* FeCrTe2 (#164): PBEsol lattice constant a 4.006 Å, lattice constant c 5.330 Å, density 8.139 g/cm³, mean distance to the nearest neighbour 2.626 Å, shortest distance between two atoms 2.612 Å
* NiPtCo (#156), copper substitutional on nickel, with 25% copper: PBEsol lattice constant a 2.624 Å, lattice constant c 6.221 Å, mean distance from the doped site to its 12 nearest neighbours 2.588 Å, change in volume per atom 0.556 %
* C15 CaPt2 (Fd-3m), Hf substituting for Ca, 1 in 8: PBE lattice constant a 7.681 Å, mean distance from the doped site to its 16 nearest neighbours 3.177 Å, change in volume per atom -1.101 %
* Cd4SSeTe2 (#160), arsenic substitutional on tellurium (site 2 of 2), sublattice concentration 1/8: PBE lattice constant a 4.443 Å, lattice constant c 44.08 Å, mean distance from the doped site to its 4 nearest neighbours 2.611 Å, change in volume per atom -1.715 %